DFT results

Calculations on the (101) surface of Zr2Fe (I4/mcm) (6.3 Å film) with r2SCAN yield a density of states within about 0.2 eV of the Fermi level of 1.206 states/eV per atom.

Calculations on tetragonal Ti2CN(110) surface (P4/mmm, no. 123) (8.5 Å film) with r2SCAN yield a density of states within about 0.2 eV of the Fermi level of 0.246 states/eV per atom.